DFT results

An In atom (neighbours O at 2.01, 2.10, 2.11 and 2.21 Å; H at 1.75 Å; nearest metal In at 3.16 Å; 1.75 Å from the defect) at an O vacancy holding two H (charge 0; as two H on metals; the missing O was bonded to 3 In and 1 Ga; nearest metals In at 2.1 Å, Ga at 2.2 Å, In at 2.4 Å, In at 2.4 Å and Ga at 3.7 Å) in amorphous In-Ga-Zn-O (In:Ga:Zn = 3:2:1) was studied in LAK ΔSCF on r2SCAN geometries (remark: not checked against measurements; a learned potential made the glass), where its ΔEB(In 3d) with respect to the pristine-film In average equals -0.78 eV. Within HSE06 ΔSCF, an In atom (bonded to 3 O at 2.08 to 2.16 Å and 1 N at 2.16 Å; bonded to the added N; 6.0 Å into the amorphous InGa3Zn2O8 from the other interface) at an O vacancy with added N (charge -1; 6.2 Å into the amorphous InGa3Zn2O8 from the interface) in a stack of all-amorphous HfO2-on-InGa3Zn2O8 stack (remark: atoms' shifts narrowly missed their lab check; one small model of the interface; includes a wider rearrangement of the stack) is found to have a ΔBE(In 3d) vs. the interior mean of defect-free amorphous InGa3Zn2O8 of -0.07 eV.